Computed values

ordered Ge0.5Si0.5O2 [P21, no. 4], neutral F_i, supercell size: 24 atoms / PBEsol / maximum atomic displacement in the host lattice 0.595 angstrom
CsCl-type CoSi / PBEsol / net spin moment 0.25 μB per atom